crystal; symmetry; method; net moment [μB/atom]
Li4Fe3NiO8; R-3m; DFT-r2SCAN; 1.00